(010)-oriented o-zirconium ruthenium phosphide surface, 3.9 Å thick film; PBEsol; DOS near EF (about ±0.2 eV) 0.814 states/eV per atom
(110)-oriented rock-salt tin(II) telluride surface, 9.1 Å thick film; MACE-MPA-0 (machine-learned potential); E_surf 0.2 J/m^2